Ni$_2$Al$_3$ in P-3m1, boron trapped by the aluminum vacancy, minimum-energy Al position, B coordination: 6 Ni + 6 Al
functional: r2SCAN
net Bader charge of boron: -0.31 e
boron atomic volume V from Bader partitioning: 10.8 Å3